First-principles data

amorphous In-Ga-Zn-O (In:Ga:Zn = 2:1:2), O atom (neighbours Ga at 1.85 Å (which has 3 O), Ga at 1.88 Å (5 O), Zn at 2.11 Å (4 O), Zn at 2.14 Å (5 O); 3.43 Å from the defect) at an O vacancy (charge +1; the missing O was bonded to 1 In, 1 Ga and 1 Zn; nearest metals Ga at 1.9 Å, Zn at 2.1 Å, Zn at 2.6 Å, In at 3.0 Å and Ga at 3.7 Å) by DFT (r2SCAN) (remark: not checked against measurements; a learned potential made the glass; this form is never the stable one in HSE06) → isotropic ¹⁷O hyperfine coupling -31.2 MHz, principal ¹⁷O hyperfine value (smallest in size) -20.0 MHz, principal ¹⁷O hyperfine value (middle in size) -20.1 MHz, principal ¹⁷O hyperfine value (largest in size) -53.7 MHz
amorphous In-Ga mixed oxide with a molar In-to-Ga ratio of 1:5, O atom (neighbours Ga at 1.83 Å (which has 4 O), Ga at 1.86 Å (3 O), In at 2.15 Å (6 O); 2.68 Å from the defect) at an O vacancy (charge +1; the missing O was bonded to 3 Ga; nearest metals Ga at 1.8 Å, Ga at 2.2 Å, Ga at 2.2 Å, Ga at 2.7 Å and Ga at 3.4 Å) by LAK on r2SCAN geometries (remark: not checked against measurements; a learned potential made the glass; this form is never the stable one in HSE06) → isotropic ¹⁷O hyperfine coupling -74.5 MHz, principal ¹⁷O hyperfine value (smallest in size) -63.5 MHz, principal ¹⁷O hyperfine value (middle in size) -64.1 MHz, principal ¹⁷O hyperfine value (largest in size) -96.0 MHz